a single Mo atom adsorbed on a pseudomorphic Pd bilayer on W(110) was studied in r2SCAN+rVV10 (remark: not checked against measurements; the adatom is metastable, as it's lower once it enters or rearranges the surface; it may sink or react before it hops; a lower route may have been missed; probably depends on the cell's size; the added element's arrangement is assumed), where its hopping diffusion barrier E_hop along the lowest-barrier direction equals 0.685 eV.
The etch step (*Si)2SiCl2 + Br(g) → (*Si)SiBrCl2 + *Si• (Br• breaking the Si-Si back bond; once the site has reacted with 1 Cl2) on mono-Cl-terminated Si(100)-(2×1) (one Cl bonded to each dimer atom) (1.18 nm² cell) was studied in RPBE//r2SCAN+rVV10 (remark: not checked against measurements; includes the strain of a crowded layer; without the halogen atom's spin-orbit coupling), where its adsorption energy before reaction (negative if bound) equals -0.05 eV.
Within LAK on r2SCAN geometries, an O atom (bonded to 2 Ga and 1 Zn; 3.33 Å from the defect) at interstitial H (charge -1; as H on metal; nearest metals Zn at 1.8 Å, In at 1.9 Å, Ga at 2.9 Å, Zn at 2.9 Å and In at 3.1 Å) in amorphous In-Ga-Zn oxide (In:Ga:Zn = 1:4:1) (remark: such values missed their lab check; a learned potential made the glass; usually not the lowest form at this charge) is found to have a ¹⁷O NMR quadrupolar coupling parameter C_Q of 4.47 MHz.
Within PBEsol ΔSCF on r2SCAN+rVV10 geometries, an O atom (in HORu; bonded to H and Ru; accepting an H bond from O) of the adsorbed product of the step O-Ru(C5H5)* + H2O + H2O → O-Ru(OH)* + CpH + H2O (earlier: RuCp2 binds at O-H and loses Cp as CpH) on α-cristobalite SiO2(101) surface with 4.9 single silanol groups per nm² (coverage 0.61 per nm²) (remark: not checked against measurements; the product may have lower forms) is found to have an O 1s binding energy shift relative to O bonded to 2 H in gas-phase H2O of -2.81 eV.
The reaction PH2* + H* → PH* + H2(g) (elimination from an adsorbed fragment; the group's H leaves with the other site's H) at a threefold atom at the trench's edge and the dimer atom that it bears (Ga-PH2 and As-H) on β2 phase of the otherwise clean GaAs(001)-(2×4) surface (2.55 nm² cell) was studied in rev-vdW-DF2//r2SCAN+rVV10 (remark: not checked against measurements; the path's product lies well above the lowest), where its energy of reaction to the separated products equals 1.24 eV, its energy of reaction to the adsorbed products (desorption not included) equals 1.17 eV and its E_des (product) equals 0.06 eV.
Within optB86b-vdW on r2SCAN geometries, dissolved Mn in Zr (P63/mmc) (remark: the same calculation in r2SCAN missed its lab check) is found to have an equilibrium activation energy for diffusion by the interstitial mechanism, relative to its most stable site of 0.78 eV.
Cu substituting for Zr (CuZr) in m-zirconia (net spin 1 μB at charge 0 and 0 μB at charge -1) was studied in HSE06 (remark: the spin is unsure; a lower electronic state was found; such values missed their lab check), where its effective vibrational energy ħΩ of the charge 0 state along the 0/-1 configuration coordinate equals 34 meV, its lattice relaxation energy in charge state -1, starting from the relaxed structure of charge state 0 equals 1.50 eV, its S (q = -1, from the q = 0 geometry) equals 37, its effective vibrational energy ħΩ of the charge -1 state along the 0/-1 configuration coordinate equals 36 meV and its emission linewidth at 0 K for electron capture by the 0 charge state equals 0.62 eV.
P substituting for Si paired with the H interstitial (P_{Si}–H_{i}) in zinc-blende silicon carbide (3C polytype, charge +1, spin 1/2, about C3v symmetry, nucleus: Si with 4 C at 1.87 to 1.92 Å, 3.15 Å from the atom with the most spin, mean of 6 alike) was studied in HSE06 (remark: this charge is never the stable one; the isotropic part lacks core polarization), where its ²⁹Si isotropic hyperfine coupling constant equals -7.35 MHz and its b(²⁹Si) (A∥ = a + 2b) equals -1.55 MHz.
Cd-doped SrHfO3 perovskite (1 Cd replacing Sr per 8 f.u.) (stress-free, space group P-4m2) was studied in r2SCAN+rVV10 (remark: not checked against measurements), where its Cd effective coordination number equals 4.1, its maximum displacement of cadmium atoms from their ideal sites equals 0.00 Å, its mean hafnium–ligand distance equals 2.077 Å, its shortest Hf bond length equals 2.052 Å, its Hf effective coordination number equals 6 and its maximum displacement of hafnium atoms from their ideal sites equals 0.02 Å.
a bilayer of H-WSeTe (Te-W-Se from the bottom) on H-WSeTe (Se-W-Te from the bottom) in AbA CbC stacking (sites lettered from the bottom, anions in capitals) was studied in rev-vdW-DF2 with spin-orbit coupling (remark: not checked against measurements), where its VBM at K relative to the vacuum level above equals -5.267 eV, its VBM weight on layer 1 from the bottom equals 50 %, its VBM weight on layer 2 from the bottom equals 50 %, its vacuum-aligned CBM at fractional position 0.58 along Γ→K (top-side vacuum reference) equals -4.247 eV, its share of the CBM partial charge density in layer 1 from the bottom equals 50 % and its share of the CBM partial charge density in layer 2 from the bottom equals 50 %.
Within RPBE, diffusion of the pair of substitutional Sn and a vacancy on Si sites along the (112)[1-10] symmetric tilt grain boundary in C11b MoSi2 (remark: not checked against measurements) is found to have a migration energy barrier in the [1-10] direction of 2.62 eV, a migration energy barrier in the [11-1] direction of 3.82 eV, a lowest-direction migration energy relative to bulk of 1.82 eV and a migration barrier in the easiest direction minus the bulk's, plus the segregation energy of -1.18 eV.
Within HSE06-D3(BJ)//r2SCAN+rVV10, the etch step (*Ge)GeF3 + H(g) → *Ge• + GeHF3(g) (H• breaking the last Ge-Ge back bond; once the site has reacted with 2 F2) on Ge(110) whose top-layer Ge atoms each carry one F (1.36 nm² cell) (remark: this method missed its lab check on barriers; a barrierless path may exist; its electronic state is in doubt; other bonds change too; semilocal DFT tends to lower or remove radicals' barriers) is found to have an ETS − E_products(ads) of 2.97 eV.
Within LDA, antipolar orthorhombic (Pbca) Hf0.5Zr0.5O2 with N on 3.12% of the anion sites and F on 3.12% of the anion sites (stress-free, one quasi-random Hf16Zr16O60N2F2 cell) (remark: not checked against measurements) is found to have a shortest edge length of the pseudo-cubic unit cell of 4.977 Å, an intermediate edge length of the pseudocubic cell of 5.034 Å and a pseudocubic long-axis length of 5.193 Å.
Within PBEsol ΔSCF on r2SCAN+rVV10 geometries, a C atom (in C4H9O; bonded to 3 H and C; one of 3 alike) of the adsorbed product of the step OH* + tBuOH → OtBu* + H2O on hydroxylated (0001) surface of wurtzite ZnO with 5.6 bridging OH groups per nm² (coverage 0.92 per nm²) (remark: the slab has an unscreened polarization field; the slab's own field lowers the top's lines by roughly 0.2 eV against the substrate's; the product may have lower forms) is found to have a C 1s BE (vs. E_vac of the adsorbate-free surface, one-point calibration to experiment) of 288.38 eV.
Ir(PF3)* → Ir* + PF3* (IrSi(011), b < a < c, Si-terminated, precovered with 16.5 Si nm⁻²) (1.57 nm² cell) was studied in r2SCAN+rVV10//rev-vdW-DF2 (remark: the same calculation in rev-vdW-DF2 missed its lab check on clean surfaces' barriers; the surface itself rearranges; only an estimate, as no saddle converged), where its reverse Ea relative to isolated adsorbed products equals 0.37 eV.
Al(N(CH3)2)2(Me-amd)* → Al(N(CH3)2)2* + Me-amd* on the Al/Ru-terminated RuAl(110) surface (Me-amd: N,N'-dimethylacetamidinate) was studied in r2SCAN+rVV10//rev-vdW-DF2 (remark: this method puts whole depositions too far uphill; the slab's lower magnetic state isn't used), where its energy of reaction with all species adsorbed separately equals -0.10 eV.
Within r²SCAN, a free-standing (110) slab, 2.9 nm thick, of molybdenum (Mo) (No. 229) (13 atomic layers, with 7.1 F atoms/nm² adsorbed in an ordered layer on the top face) is found to have a DOS at EF per conductor atom of 0.605 states/(eV atom).
Within HSE06 on r2SCAN geometries, a Ga atom (bonded to 4 O; 2.85 Å from the defect) at interstitial H (charge -1; as a hydroxyl; nearest metals Ga at 2.4 Å, Ga at 2.5 Å, Ga at 2.5 Å, Ga at 2.7 Å and Ga at 2.8 Å) in amorphous indium-gallium oxide (1:5 In:Ga) (remark: such values missed their lab check; a learned potential made the glass; metals trap two of the electrons, and in HSE06 such forms are almost never as stable as charge +1) is found to have a ⁷¹Ga QCC (C_Q) of 13.1 MHz.
Within RPBE at r2SCAN's lattice, C on P's site next to P on In's site in zinc-blende InP (F-43m) (charge -1, C3v symmetry, local vibrational mode: the highest of 6, mainly a stretch of P-C) is found to have a harmonic wavenumber for a supercell of 64 lattice sites with single-k-point sampling of 717 cm-1.
Within r2SCAN on HSE06 geometries, a vacant O site paired with the H interstitial (Va_{O}–H_{i}) in zirconium silicate (ZrSiO4) (No. 141) (charge 0, spin 1/2, about Cs symmetry, nucleus: O with 1 Si at 1.62 Å and 2 Zr at 2.12 to 2.25 Å, 4.42 Å from the atom with the most spin, mean of 2 alike) (remark: this charge is never the stable one; the sign means little, as η is near 1) is found to have an e²qQ/h for ¹⁷O of 2.25 MHz.
A C atom (bonded to H and C, and to Si and Ti of the surface; one of 2 alike) of intact adsorbed C2H2 on clean C54 TiSi2(001) surface (coverage 0.64 per nm²) was studied in PBEsol ΔSCF on r2SCAN+rVV10 geometries (remark: not checked against measurements; the thin slab distorts; the surface is metastable, as it has a lower form), where its C 1s core-level shift relative to C bonded to H and C in gas-phase C2H2 (adsorbate-free surface's work function added) equals -4.40 eV.
An O atom (of a hydroxyl; neighbours In at 2.12 Å (which has 5 O), In at 2.21 Å (6 O); H at 0.993 Å; 0.99 Å from the defect) at interstitial H (charge +1; as a hydroxyl; nearest metals In at 2.6 Å, In at 2.7 Å, In at 2.8 Å, In at 2.9 Å and In at 3.1 Å) in amorphous indium-zinc oxide (5:1 In:Zn) was studied in LAK on r2SCAN geometries (remark: such values missed their lab check; a learned potential made the glass; the sign means little, as η is near 1), where its ¹⁷O NMR quadrupolar coupling parameter C_Q equals -5.20 MHz and its quadrupolar asymmetry parameter ηQ equals 0.99.
Within r²SCAN, Be substituting for Ti in amorphous Ti35Al15N50 (mean over sites) (remark: not checked against measurements; a learned potential made the glass) is found to have a substitutional formation energy referenced to bulk Be and bulk Ti of 1.37 eV.
the reaction HCO* → CO* + H* on Si-terminated HfSi(210) (axes b < c < a) was studied in RPBE//rev-vdW-DF2, where its barrier height from the adsorbed reactant to the transition state equals 0.64 eV.
Within r2SCAN + T-matrix and Boltzmann transport, the Zn interstitial (Zn_{i}) in magnesium oxide (MgO) (neutral, 1e20 defects/cm³) (remark: this method missed its lab check) is found to have a decrease in the lattice contribution to the thermal conductivity at room temperature of 45 % and a 300 K thermal resistivity rise due to defects of 15 m K/kW.
Within ωB97M-V/SMD//B3LYP-D4, the intermediate in the aqueous cleavage of the Si-C bond of SiF3-CH2SiH3 (a cluster model of SiC or SiCO) by water (helped by NH3) (3 further explicit waters, etchant at 1 mol/L, associative path; at this point: adduct) is found to have a bond order (Wiberg) of the Si–C linkage to the departing fragment of 0.76, a central Si atomic charge (IAO) of 1.89 e, an IAO charge on the leaving C of -1.12 e and a Wiberg index of the Si–O bond just formed of 0.69.
Ir substituting for Ga (IrGa) in gallium nitride (GaN) (charge 0, spin 1, about Cs symmetry, nucleus: Ga with 4 N at 1.93 to 1.96 Å, 3.2 Å from the atom with the most spin) was studied in DD-PBE0 on HSE06 geometries (remark: the isotropic part lacks core polarization), where its ⁶⁹Ga isotropic hyperfine coupling equals -11.9 MHz and its Ga-69 dipolar hyperfine constant A_dip (A∥ = A_iso + 2A_dip) equals 0.62 MHz.
Within r2SCAN+rVV10 on rev-vdW-DF2 geometries, an ordered monolayer of the carboxylic acid C11H5F17O2 (R-COOH → RCOO* + ½ H2, R = 1H,1H,2H,2H-perfluorodecyl) on bare Au(111) (3.43 molecules per nm², 1 per cell) (remark: not checked against measurements; without the herringbone reconstruction) is found to have a SAM formation energy per molecule vs the unfunctionalized surface and gas-phase precursor (negative if exothermic) of -0.69 eV and a φ (uncoated substrate) of 5.28 eV.
the aqueous conversion of [Bi(C10H12N2O8)(H2O)2]⁻ (dodecahedral, singlet, ligand bound by 2 amine N and 4 carboxyl O) to [Bi(C10H12N2O8)(H2O)]⁻ (capped trigonal prismatic, singlet, ligand bound by 2 amine N and 4 carboxyl O) (balanced by liquid water; ligand, in any protonation state: ethylenediaminetetraacetate) was studied in LC-ωPBE-D3(BJ)/SMD//B3LYP-D4 with no outer waters (remark: not checked against measurements), where its standard Gibbs free energy change at 25 °C equals -10.2 kJ mol⁻¹.
Within HSE06 on r2SCAN geometries, an In atom (bonded to 6 O; 3.59 Å from the defect) at an O vacancy (charge 0; the missing O was bonded to 4 Zn; nearest metals Zn at 1.6 Å, Zn at 1.7 Å, Zn at 1.8 Å, Zn at 2.5 Å and In at 3.0 Å) in amorphous indium-zinc oxide (1:5 In:Zn) (remark: such values missed their lab check, which had only other elements; a learned potential made the glass; it may ionize in a larger cell) is found to have an indium-115 quadrupolar coupling C_Q of -112 MHz.
Within PBE0-D3(BJ)//ωB97X-D3(BJ), the product complex of the gas-phase ligand exchange AlHF2 + AlH3 → AlH2F + AlH2F (singlet) (remark: not checked against measurements) is found to have an enthalpy relative to the separated reactants at 298 K of -180.9 kJ mol⁻¹.
A C atom (in C2H6AlO; bonded to 3 H and C) of the adsorbed product of the step O-AlEt2* + H2O → O-AlEt(OH)* + C2H6 (earlier: AlEt3 monomer binds at O-H and loses Et as C2H6) on hydroxylated hexagonal La2O3(0001), with 10.0 OH per nm² (coverage 0.83 per nm²) was studied in r2SCAN ΔSCF on r2SCAN+rVV10 geometries (remark: not checked against measurements; one of several forms of this termination; the surface is metastable, as it has a lower form; the product may have lower forms; a little less sure, as it converged slowly), where its C 1s CLS (zero at C attached to 3 H and C in gas-phase AlEt3) equals -1.30 eV and its final-state part of the C 1s XPS binding-energy shift relative to C bonded to 3 H and C in isolated AlEt3 equals -1.00 eV.